H-terminated Si<sub>0.5</sub>Ge<sub>0.5</sub>(100)-(2×1) (one H per dimer atom), SiCl4 adsorbed, 1.22 nm² cell, gas at 10 Pa by transition-state theory on rev-vdW-DF2//r²SCAN+rVV10 (remark: not checked against measurements; one random arrangement of the alloy) → log10 of the equilibrium fractional coverage by the intact molecule, ignoring reactions (250 °C) -9.6
amorphous HfO2 with 6.7 OH per nm², H2O adsorbed on a full inhibitor layer of isopropanol (bound by iPrOH + OH* → C3H7O* + H2O; 5.0 per nm²), 1.19 nm² cell, gas at 10 Pa by transition-state theory on HSE06-D3(BJ)//r²SCAN+rVV10 (remark: r2SCAN+rVV10 missed its lab check on layers' densities and losses; one patch of a glass that a learned potential made) → log10 of the equilibrium fractional coverage by the intact molecule, ignoring reactions (250 °C) -6.1
bare Cu(111), bis(ethylcyclopentadienyl)ruthenium adsorbed on a full inhibitor layer of octylphosphonic acid (bound by OctPO3H2 → PC8H18O3* + ½ H2; 5.4 per nm²), less one molecule per cell,, 1.48 nm² cell, gas at 10 Pa by transition-state theory on rev-vdW-DF2//r²SCAN+rVV10 (remark: not checked against measurements; the reference layer relaxed to a lower form; with estimated vibrations) → log10 of the equilibrium fractional coverage by the intact molecule, ignoring reactions (250 °C) -11.1
bare (100) face of TiN, tetrakis(tert-butoxo)hafnium adsorbed, 1.78 nm² cell, gas at 10 Pa by transition-state theory on rev-vdW-DF2//r²SCAN+rVV10 (remark: not checked against measurements) → log10 of the equilibrium fractional coverage by the intact molecule, ignoring reactions (250 °C) 0.0
model of the native oxide film on cobalt, wurtzite CoO(0001) with bridging OH at a surface density of 5.7 nm⁻², bis(tert-butylimido)bis(dimethylamido)molybdenum adsorbed, 1.40 nm² cell, gas at 10 Pa by transition-state theory on r²SCAN+rVV10 (remark: not checked against measurements) → log10 of the equilibrium fractional coverage by the intact molecule, ignoring reactions (250 °C) -1.5
bare W(110), MoCl5 adsorbed on a full inhibitor layer of benzenethiol (bound by PhSH → C6H5S* + ½ H2; 2.0 per nm²), less one molecule per cell,, 1.48 nm² cell, gas at 10 Pa by transition-state theory on r²SCAN+rVV10 (remark: not checked against measurements; with estimated vibrations) → log10 of the equilibrium fractional coverage by the intact molecule, ignoring reactions (400 °C) 0.0
pristine Ru(0001), tris(acetylacetonato)rhodium adsorbed on a full inhibitor layer of aniline (bound by aniline → C6H6N* + ½ H2; 1.9 per nm²), 1.57 nm² cell, gas at 10 Pa by transition-state theory on r²SCAN+rVV10 (remark: not checked against measurements; with estimated vibrations) → log10 of the equilibrium fractional coverage by the intact molecule, ignoring reactions (250 °C) -6.0
amorphous Si3N4 with 4.3 NH2 and 4.3 NH per nm², bis(ethylcyclopentadienyl)ruthenium adsorbed on a full inhibitor layer of pinacolborane (bound by HBpin + H* → BC6H12O2* + H2; 1.7 per nm²), less one molecule per cell,, 1.16 nm² cell, gas at 10 Pa by transition-state theory on HSE06-D3(BJ)//r²SCAN+rVV10 (remark: not checked against measurements; one patch of a glass that a learned potential made; the slab has a lower form; with estimated vibrations) → log10 of the equilibrium fractional coverage by the intact molecule, ignoring reactions (250 °C) -3.2
amorphous WO<sub>3</sub> with 4.1 × 10¹⁴ OH/cm² (model of W native oxide), HfCl4 adsorbed on a full inhibitor layer of trimethoxy(propyl)silane (bound by Si(nPr)(OMe)3 + H* → SiC5H13O2* + CH4O; 2.0 per nm²), less one molecule per cell,, 1.46 nm² cell, gas at 10 Pa by transition-state theory on r²SCAN+rVV10 (remark: not checked against measurements; one patch of a glass that a learned potential made; with estimated vibrations) → log10 of the equilibrium fractional coverage by the intact molecule, ignoring reactions (250 °C) 0.0
a-SiO<sub>2</sub> with a surface OH coverage of 4.1 per nm², trihydrido(trimethylamine)aluminium adsorbed on a full inhibitor layer of (dimethylamino)trimethylsilane (bound by SiMe3(NMe2) + H* → SiC3H9* + C2H7N; 2.8 per nm²), 1.45 nm² cell, gas at 10 Pa by transition-state theory on HSE06-D3(BJ)//r²SCAN+rVV10 (remark: not checked against measurements; one patch of a glass that a learned potential made; the slab has a lower form; with estimated vibrations) → log10 of the equilibrium fractional coverage by the intact molecule, ignoring reactions (250 °C) -8.5
amorphous Al<sub>2</sub>O<sub>3</sub> (7.2 OH/nm²) after O-H* + RuCp2 → O-Ru(C<sub>5</sub>H<sub>5</sub>)* + CpH, H2 adsorbed, 1.11 nm² cell, gas at 10 Pa by transition-state theory on HSE06-D3(BJ)//r²SCAN+rVV10 (remark: not checked against measurements; a bond of the adsorbed molecule is much longer than in the gas; one patch of a glass that a learned potential made; the slab has a lower form) → log10 of the equilibrium fractional coverage by the intact molecule, ignoring reactions (250 °C) -9.6
amorphous MoO<sub>3</sub>, OH coverage 4.1 nm⁻² (native MoOx model), bis(ethylcyclopentadienyl)ruthenium adsorbed on a full inhibitor layer of aniline (bound by aniline + OH* → C6H6N* + H2O; 2.7 per nm²), 1.46 nm² cell, gas at 10 Pa by transition-state theory on rev-vdW-DF2//r²SCAN+rVV10 (remark: not checked against measurements; one patch of a glass that a learned potential made; with estimated vibrations) → log10 of the equilibrium fractional coverage by the intact molecule, ignoring reactions (250 °C) -7.3